First-principles data

Crystal	Space group	Theory	Result
TcGe$_{63}$	#215	r²SCAN	ρ 5.31 g/cm³; ΔE vs. competing phases 43 meV per atom; cohesion energy 3.88 eV per atom; N(E$_F$) 0.00 per eV per atom
Y$_2$Zr$_3$Ge$_4$	#14	r2SCAN+rVV10	ρ 6.59 g/cm³; ΔE vs. competing phases -30 meV per atom; cohesion energy 5.77 eV per atom; N(E$_F$) 0.60 per eV per atom
LiY(SeO$_4$)$_2$	#82	PBE0, of the electrons alone, at long wavelengths	index of refraction 1.773; Δn 0.029
Sb2AsSe2	C2/m	r2SCAN+rVV10	lowest E$_f$ (antisite pair) 0.25 eV